Within r2SCAN meta-GGA, V_{N}× in β-silicon nitride [P6₃/m] is found to have a change in total supercell magnetisation on introducing a vacancy of 1 Bohr magnetons. Within r2SCAN meta-GGA, a (011̄2)-oriented Sr₉Pb₃O₂ surface [P3̄m1] is found to have a γ_surf of 0.6 J m⁻². Sc₃B₄ [R3̄m] was studied in r²SCAN+rVV10, where its crystal density equals 3.49 g/cm^3, its decomposition energy ΔE_d (compound minus competing phases) equals 15 meV per atom, its crystal binding energy relative to isolated atoms equals 6.18 eV atom⁻¹ and its density of states at the Fermi energy equals 0.47 per eV per atom. When InF3 (R-3c) is measured, the formation enthalpy is -1189 kJ/mol. indium(III) fluoride [R3̄c] was studied in r2SCAN meta-GGA, where its ΔE_f equals -2.8 eV atom⁻¹. Within r2SCAN meta-GGA, V_{Se}× in In₃AsSe₃ [Pmm2] is found to have a change in total supercell magnetisation on introducing a vacancy of 0.00 Bohr magnetons. As measured, Mg (P63/mmc) has a mean surface energy of 0.79 J/m². a (211)-oriented magnesium metal surface [P4₁32] was studied in r²SCAN+rVV10, where its γ_surf equals 0.8 J m⁻². a (001)-oriented ThRu₂Si₂ surface [I4/mmm] was studied in RPA, on RPBE's structures, where its CO adsorption energy E_ads calculated within the random-phase approximation (RPA) equals -0.57 eV. Within r2SCAN meta-GGA, a (332)-oriented TiTe₄ surface [P4/mcc] (remark: perhaps lowered by a distortion) is found to have a γ_surf of 0.2 J m⁻². Within RPBE, a (0001)-oriented MoNiP₂ surface [P6₃/mmc] is found to have a RPBE E_ads(H₂, molecular) of -0.53 eV. Within GGA-PBEsol, a (211)-oriented TaMn surface [Pm3̄m] (treated as non-magnetic) is found to have a γ_surf of 3.5 J m⁻². Within r²SCAN+rVV10, 1T-niobium disulphide is found to have a shear modulus of 33 GPa and a modulus of elasticity of 80 GPa. Within r²SCAN+rVV10, a (101̄0)-oriented Zr₆CoAs₂ surface [P6̄2m] (treated as non-magnetic) is found to have a work function Φ of 3.9 eV. Within an optimally tuned hybrid (PBE-based, with a spin-orbit correction), Na4AgCl5 [Immm] is found to have a calculated band gap indirectness (E_dir − E_g) from the optimally tuned hybrid of 0.47 eV. RuSbS [P21/c] was studied in r²SCAN+rVV10, where its atomic volume equals 18 Å3/atom. Cuᵢ in ferroelectric orthorhombic hafnia was studied in r²SCAN, against HSE06's band edges, where its defect donor level below the conduction band edge equals 1.48 eV, its defect acceptor level above the valence band edge equals 4.60 eV and its ionization energy of the deepest defect level, measured from the nearer band edge equals 1.96 eV. CaMg₂Pt [Cmcm] was studied in r²SCAN+rVV10, where its incompressibility equals 54 GPa.